Simulation summary

[r2SCAN meta-GGA] Zr5TaC4 (space group P3m1), at 3 GPa: lattice constant a = 3.279 Å, c = 16.24 Å, density = 7.523 g/cm^3, average nearest-neighbor distance = 2.241 Å, shortest center-to-vertex distance in the Zr coordination polyhedron = 2.229 Å, maximum distance from Zr to its first-shell neighbors = 2.395 Å
[DFT (PBEsol)] tetragonal niobium arsenide (space group I4₁md, tetragonal), lattice parameters set to NbP values: wavenumber of the lowest-lying optical phonon at the Brillouin zone centre (negative if imaginary) = 164.5 cm^-1
[DFT (PBE)] rhombohedral potassium lutetium sulfide (space group R3̄m, rhombohedral): conduction-band effective mass = 0.54 m_0
[r2SCAN+D3(BJ)] orthorhombic antimony selenide (space group Pnma, orthorhombic) (remark: doubtful: it includes the strain energy of another functional's geometry): formation energy per atom = -0.3 eV/atom [lab value: formation enthalpy = -127 kJ/mol (orthorhombic)]
[MACE-MPA-0 (machine-learned potential)] monoclinic SnSiO₄ (space group P2₁, monoclinic), +1.5% uniaxial deformation along [001]: volume per atom = 19 Å^3/atom
[DFT (PBEsol)] cubic double perovskite strontium gallium tantalate, +2% isotropic strain within the (110) plane: theoretical E_g^dir = 3.740 eV
[DFT (PBE)] trigonal SiGe (space group P3̄m1, trigonal), lattice parameters set to SiSn values: G_Hill = 36.53 GPa, polycrystalline Young's modulus (Hill) = 66.41 GPa, elastic constant C11 = 77.09 GPa, elastic constant C12 = -2.23 GPa, elastic constant C13 = -9.93 GPa, elastic constant C33 = 60.95 GPa
[MEAM (force field)] rock-salt titanium nitride (space group Fm3̄m, cubic), +1.5% (001) biaxial strain, out-of-plane dimension fixed (remark: without LO-TO splitting): highest Γ-point phonon frequency = 479 cm^-1
[MACE-MPA-0 (machine-learned potential)] orthorhombic magnesium zinc sulfide (Mg₅ZnS₆) (space group Cmmm, orthorhombic): volume per atom = 18 Å^3/atom
[rVV10] hexagonal AlBP₂ (space group P6̄m2, hexagonal): formation energy per atom = 0.4 eV/atom
[DFT (PBE)] tetragonal barium tin titanium oxide (Ba₂SnTiO₆) (space group P4/mmm, tetragonal), starting symmetry: Pmmm: volume per atom = 14 Å^3/atom
[DFT (PBE)] monoclinic hafnium tantalum carbide (HfTa₂C₃) (space group C2/m, monoclinic), -3% uniaxial deformation along [010]: volume per atom = 11 Å^3/atom
[HSE06 hybrid DFT] rutile hafnium oxide, -2% uniaxial deformation along [100]: theoretical electronic band gap = 5.7 eV [lab value: unstrained HfO2 (phase not stated): band gap = 5.8 eV (approximate value)]
[PET-MAD-S 1.6 (machine-learned potential)] orthorhombic In₃GaAsSb₃ (space group Pmm2, orthorhombic) (remark: without LO-TO splitting): highest Γ-point phonon frequency = 221 cm^-1
[HSE06 hybrid DFT] orthorhombic hafnium titanium vanadium oxide (HfTi₂VO₈) (space group Pmmm, orthorhombic), sheared by +3.6% between the [010] and [001] axes: highest spin moment of any atom = 0.863 Bohr magnetons
[PET-MAD-S 1.6+D3(BJ) (machine-learned potential)] Ruddlesden-Popper strontium orthotitanate: wavenumber of the lowest-lying optical phonon at the Brillouin zone centre (negative if imaginary) = 122.8 cm^-1